Compound; Case; Functional; Remark; Result
S at a Σ = 5 (001) twist boundary in fcc Cu; one impurity atom per 0.64 nm²; PBEsol; only its sign in r2SCAN was checked against measurements; Rice-Wang change in the work of separation per solute atom (negative if embrittling) (solute at its most stable site on either fracture surface) -1.95 eV
B impurity at the Σ9 (114)[1-10] symmetric tilt grain boundary in body-centered cubic Mo; one impurity atom per 0.84 nm²; RPBE; only its sign in r2SCAN was checked against measurements; Rice-Wang change in the work of separation per solute atom (negative if embrittling) (solute left where the cleavage finds it) 0.55 eV